{"formula": "near-interface Hf-O bond (regular, non-defective) in the HfO2/Si(001) stack", "case": "1.7 Å into the amorphous HfO2 from interface 1, the upper (001) face of Si against HfO2, total charge 0, reaction: among the atoms of Hf-O + HF, a step that breaks Si-O, O-Hf, O-H and Hf-F and forms Si-F, O-H and O-Hf", "xc": "r²SCAN+rVV10", "remark": "one path at one site in one model; a more direct path may be much lower; an end point may not be fully relaxed; not checked against measurements", "transition-state energy, E_TS, with the bare neutral site and HF in the gas phase as the energy zero [eV]": 1.32}